Calculated properties

At the DFT-r2SCAN level, ZrTiNb2 (space group Fm-3m) shows a D<sub>calc</sub> of 7.15 g/cc, an E<sub>coh</sub> per atom of 5.66 eV atom⁻¹ and a DOS at E<sub>F</sub> of 1.572 per eV per atom.